Computed values

* (001)-oriented MnP-type NiSi surface (Pnma), thickness t = 5.5 Å: DFT-r2SCAN specific surface energy 1.99 J/m2
* Ca3TlN (Pm-3m): DFT-r2SCAN unit-cell parameter a 4.916 Å
* Ga₃Ni₂Ru (P4/mmm): DFT-PBEsol bulk modulus K 190 GPa
* NbWSSe3 (Pmn21): r²SCAN+D3(BJ) unit-cell parameter a 3.353 Å, lattice constant b 5.802 Å, c-axis length 12.72 Å, theoretical density 7.323 g/cc, average nearest-neighbour interatomic distance 2.475 Å, mean interlayer distance 6.361 Å